Simulation summary

Task: estimate the PET-OMat-S (machine-learned potential) result for an atomically thin sheet of Sn₂TiZrS₄Se₄.
Answer: ΔE_mix vs. isostructural 2D TiSnS₂Se₂ and 2D ZrSnS₂Se₂ 2.863 meV atom⁻¹